Simulation summary

Compound; Space group; System; Functional; Remark; Result
α-quartz SiO2; P3221; Te on O's site, charge 0; r²SCAN; -; "average Bader charge of 2 Si atoms 2.4 Å from the defect center 2.92 e; net atomic charge from Bader analysis for one O atom 3.0 Å from the center of the defect -1.63 e; average Bader charge of 2 O atoms 3.1 Å from the defect center -1.63 e; average Bader charge of 3 O atoms 3.2 Å from the defect center -1.62 e; average Bader charge of 3 O atoms 3.3 Å from the defect center -1.62 e; net atomic charge from Bader analysis for one Si atom 3.3 Å from the center of the defect 3.23 e"
the reaction SiI3N(C(CH3)(NCH(CH3)2))(CH(CH3)2)* → iPr-amd* + SiI3* on Si-terminated NiSi2(111); -; iPr-amd: N,N'-diisopropylacetamidinate; r2SCAN+rVV10//rev-vdW-DF2; the same calculation in rev-vdW-DF2 missed its lab check; apparent activation barrier, referenced to the gas-phase reactant 1.45 eV
shorted FeCAP made of (111)-oriented Pca21 Hf0.5Zr0.5O2 and Ru(0001) electrodes; -; 6 cation planes thick, ordered alloy, hcp Ru strained to fit the film, abrupt single-domain model, polarization counted from cubic fluorite, with W in place of all the outermost cations and 1 O added for each outermost cation at its top interface, polarized away from the top interface; r2SCAN+rVV10; "not checked against measurements; the film became distorted at an interface"; "zero-field out-of-plane polarisation of the structure at the film centre, referenced to the cubic fluorite phase 34.7 μC cm⁻²; mid-film electric displacement 35.4 μC cm⁻²; out-of-plane strain εzz in the middle of the film (vs. bulk at the same in-plane lattice constants) 0.1 %; bulk ⟨Δz⟩ (mean out-of-plane polar cation–anion offset) 0.17 Å"
free-standing rock-salt (Fm-3m) GaN(110) slab with 10 cation layers; -; zero adsorbate coverage; PBEsol on r2SCAN+rVV10 geometries; "not checked against measurements; it may have no barrier to the lower form; only metastable"; "γ_surf (mean of both faces) 1.92 J/m²; energy relative to bulk wurtzite (P63mc) 1174.8 meV per cation; magnitude of the vacuum-level offset between the two faces 0.00 eV"
bare Si(001)-(2×1) surface, biaxial strain −3.0%; -; "reaction SiHCl3(g) → SiHCl2* + Cl* (dissociative adsorption; the two halves go to the two atoms of one dimer) at whichever two nearby dimer atoms give the lowest path (bare Si and bare Si), 2.22 nm² surface cell"; r2SCAN+rVV10; -; "TS distance between the two Si atoms that become bonded 2.98 Å; R(Cl-Si) in the transition-state geometry, new bond 2.38 Å; TS bond length of the Si–Cl bond that is cleaved 2.17 Å; lower bound on the TS imaginary frequency 89 cm⁻¹"
gas-phase reaction Ti(CH3CH(CH3)O)4 → Ti(CH3CH(CH2)O)(CH3CH(CH3)O)2 + CH3CH(CH3)OH; -; -; rev-vdW-DF2//PBE0-D3(BJ); not checked against measurements; reaction enthalpy ΔrH at T = 298 K 215.6 kJ mol⁻¹
gas-phase dissociative ionization e⁻ + HfCpH → HfCp + H⁺ + 2 e⁻; -; -; CCSD(T)//ωB97X-D3(BJ); "not checked against measurements; a ground state's spin is unsure; a structure keeps a stray imaginary mode; spin-contaminated"; Eth (thermochemical, 0 K) 16.54 eV
4H-SiC(0001), otherwise H-terminated; -; "reaction C2H5* → H* + C2H4(g) (β-hydride elimination; the group's β H atom goes to the Si atom that bore the alkyl) at two neighbouring top atoms (Si-C2H5 and Si-H), 0.98 nm² surface cell"; ωB97M-V//r2SCAN+rVV10 with a CCSD(T) cluster correction; not checked against measurements; "reaction energy including product desorption 1.40 eV; ΔE(ads. products), pre-desorption reaction energy 1.23 eV; desorption energy E_des (gaseous product) 0.17 eV"